compound & case & method & mean bond length from Y to the ligand's phenolic O [Å] & mean bond length from Y to the ligand's phenolic OH [Å] & mean bond length from Y to water [Å] & number of hydrogen bonds donated to the outer waters & number of hydrogen bonds accepted from the outer waters \\
\hline
aqueous-phase [Y(C$_{6}$H$_{5}$O$_{2}$)(H$_{2}$O)$_{6}$]2+ & dodecahedral, singlet, ligand bound by 1 phenolic O and 1 phenolic OH, protonated at coordinated phenolic O; ligand, in any protonation state: catecholate & B3LYP-D4/C-PCM with 12 explicit outer waters & 2.308 & 2.427 & 2.427 & 12 & 4 \\